Compound  Symmetry  Case  Method  Thermoelectric power (TEP) at 900 K with doping of 1e+18 per cubic centimetre [uV/K]  Thermoelectric power (TEP) at 900 K with doping of 1e+19 per cubic centimetre [uV/K]  Thermoelectric power (TEP) at 900 K with doping of 1e+20 per cubic centimetre [uV/K]  Thermoelectric power (TEP) at 900 K with doping of 1e+21 per cubic centimetre [uV/K]
monoclinic BrCdS2Sb  C2/m  hole transport  HSE06 + spin-orbit coupling  756  557  360  173